| crystal | symmetry | theory | result |
|---|---|---|---|
| Al3IrNi2Sc3 | P-62m, no. 189 | r²SCAN | worst-axis ρ0λ 26.9 ×10⁻¹⁶ Ω m² |
| Ca2YMoO6 | P21/c | r2SCAN+U | Vzz(Ca) -3.05 ×10²¹ V/m²; electric field gradient asymmetry η at the calcium nucleus 0.63; absolute value of the nuclear quadrupole coupling constant of calcium 3.01 MHz; highest NQR transition frequency for Ca 0.618 MHz; Vzz(Y) 5.15 ×10²¹ V/m²; electric field gradient asymmetry η at the yttrium nucleus 0.79 |
| Mg3HfPt4 | Pmma | r²SCAN | free-carrier plasma frequency 4.73 eV; rms electron group velocity at EF 7.53 ×10⁵ m/s; λ × ρ0 17.5 ×10⁻¹⁶ Ω m²; ħω_p,min 4.01 eV; highest plasma frequency ωp in any direction 5.13 eV; resistivity × MFP along the best axis 15.3 ×10⁻¹⁶ Ω m² |
| TaMn4Ru | F-43m | r²SCAN | reflectance at a wavelength of 450 nm 59 %; reflectance at a wavelength of 550 nm 61 %; reflectance at a wavelength of 633 nm 60 %; reflectance at a wavelength of 650 nm 60 % |
| C18H26N2O14S2 | P-1, no. 2 | r2SCAN+rVV10 | splitting of the top two valence bands 0.14 eV |
| LaNiRhAsP | P4/nmm | r²SCAN | bulk modulus K 135 GPa |
| Al12Ir7La2 | P-6, no. 174 | r²SCAN | La 5d PDOS per atom integrated over occupied states 2.2; normalized first moment of the occupied La 5d projected density of states about EF -2.61 eV; La 4f PDOS per atom integrated over occupied states 0.2; normalized first moment of the occupied La 4f projected density of states about EF -1.81 eV; Ir 5d PDOS per atom integrated over occupied states 8.2; normalized first moment of the occupied Ir 5d projected density of states about EF -3.07 eV |
| Pt5Ru4V4 | I4/m, no. 87 | r²SCAN | absolute value of the nuclear quadrupole coupling constant of ruthenium 26.4 MHz; highest NQR transition frequency for Ru 7.36 MHz |